Simulation summary

formula & space group & case & theory & remark & magnetic moment [μB/atom] & expt. \\
\hline
K2NiO2 & I4/mmm & - & LAK & - & 0.4 & - \\
Fe3SeO6 & No. 146 & - & PBEsol & - & 0.4 & - \\
CrAgLiF6 & No. 163 & - & r2SCAN & - & 0.2 & - \\
CoS & No. 129 & - & LDA (VWN) & - & 0.1 & - \\
Mn3O4 & I41/amd & -1% biaxial strain in the (100) plane & PBEsol & not the ground state & 1.8 & unstrained Mn3O4 (I41/amd): saturation moment per atom 0.267 μB (in a field of 10 kOe) \\
K2LiFeO3 & Cmme & - & PBE+U & - & 0.0 & - \\
PbMgCo4 & No. 187 & at 10 gigapascals & PBEsol & - & 0.6 & - \\
H2NiO2 & No. 156 & - & HSE06 & not the ground state & 0.4 & - \\